Computed values

r²SCAN+rVV10 predicts that an inhibitor layer of methanethiol (bound by MeSH + OH* → CH3S* + H2O) on OH-terminated amorphous Al2O3 (7.2 OH nm⁻²) (1.11 nm² cell, 0.9 molecules per nm²) (remark: one patch of a glass that a learned potential made; the slab has a lower form) has a mean length of the S-Al bonds to the surface of 2.21 Å, a mean Bader charge of a molecule's largest adsorbed fragment of -0.81 e and a change in the cell's dipole moment from the uninhibited surface (positive if its positive end points outward) of -0.14 e Å.